Calculated properties

Compound; Case; Theory; Remark; Enthalpy relative to the separated reactants at 298 K [kJ mol⁻¹]
reactant complex of the gas-phase abstraction Ni(tmeda)Cl2 + F → Ni(CH3N(CH3)CH2CHN(CH3)CH3)Cl2 + HF; "doublet; tmeda: tetramethylethylenediamine"; PW6B95-D3(BJ)//ωB97X-D3(BJ); "not checked against measurements; spin-contaminated"; -198.7
gas-phase pre-insertion complex of MoOCl3 and SiF2 leading to MoO(SiClF2)Cl2; doublet state; ωB97M-V//ωB97X-D3(BJ); not checked against measurements; -50.8
the product complex of the gas-phase abstraction Al(C2H5)3 + NH2 → Al(C2H4)(C2H5)2 + NH3; doublet; ωB97M-V//ωB97X-D3(BJ); not checked against measurements; -157.9
reactant complex of the gas-phase oxidative addition Ru(cod)(CO)2 + SiH2Cl2 → RuH(SiHCl2)(cod)(CO)2; "singlet; cod: 1,5-cyclooctadiene"; PBE0-D3(BJ)//ωB97X-D3(BJ); not checked against measurements; -31.6
complex between the products Co(OOH)(CO)3 and CH3CHCH2 of the gas-phase Co(CH2CHCH2)(CO)3 + H2O2 protolysis; calculated as a singlet; PBE0-D3(BJ)//ωB97X-D3(BJ); not checked against measurements; 2.8
prereactive complex in the gas-phase abstraction reaction of F atoms with Ta(CH3)3Cl2 forming Ta(CH2)(CH3)2Cl2 and HF; doublet state; r²SCAN-D4//ωB97X-D3(BJ); not checked against measurements; -329.7
pre-reactive complex for the oxidative addition reaction IrH(PF3)3 + HI → IrH2I(PF3)3 in the gas phase; calculated as a singlet; PW6B95-D3(BJ)//ωB97X-D3(BJ); not checked against measurements; -45.1
an intermediate of the gas-phase reaction Al(CH3CH(CH3)O)(CH3)2 + Si(OH)3(Si(OH)3) → Al(CH3CH(CH3)O)(Si(OH)3)(CH3) + Si(OH)3(CH3); "singlet, whose only reacting bonds are the old Si-Si and the new Si-C; second reactant: a molecular model of an oxygen vacancy, which is an Si-Si bond; surface modeled: silica"; PW6B95-D3(BJ)//ωB97X-D3(BJ); not checked against measurements; -127.6
reactant adduct in the vapor-phase protolysis step W(OH)3F3 + H2O → W(OH)4F2 + HF; calculated as a singlet; PBE0-D3(BJ)//ωB97X-D3(BJ); not checked against measurements; -42.1
reactant complex (RC) for the ligand-exchange reaction SiH3I + AlH3 → SiH4 + AlH2I in the gas phase; calculated as a singlet; PBE0-D3(BJ)//ωB97X-D3(BJ); not checked against measurements; -38.7
reactant complex (RC) for the ligand-exchange reaction YCl3 + Zn(C2H5)2 → Y(C2H5)Cl2 + Zn(C2H5)Cl in the gas phase; calculated as a singlet; PW6B95-D3(BJ)//ωB97X-D3(BJ); not checked against measurements; -114.4
complex of TiClF3 with SnCl3F formed when TiF4 and SnCl4 exchange ligands in the gas phase; calculated as a singlet; ωB97M-V//ωB97X-D3(BJ); not checked against measurements; 22.2